Computed values

r²SCAN molecular dynamics gives the recoil ejection of HfF3 from the surface of reconstructed bare monoclinic HfO₂(001) with O then replaced by 2 F at 2.8 per nm² (collective outward surface-normal recoil of 30.52 eV on HfF₃ with its co-shared ligands, 4 Hf-O and 3 F-Hf substrate bonds, Hf 1.60 Å below the highest atom, 1.06 nm² cell, 0 K, one trajectory) a force pulling the HfF3 back (at 10.26 fs) of 8.44 eV/Å, a force pulling the HfF3 back (at 21.46 fs) of 8.21 eV/Å, a force pulling the HfF3 back (at 33.05 fs) of 5.95 eV/Å, a force pulling the HfF3 back (at 47.65 fs) of 4.90 eV/Å, a force pulling the HfF3 back (at 61.62 fs) of 5.19 eV/Å and a force pulling the HfF3 back (at 76.5 fs) of 4.55 eV/Å.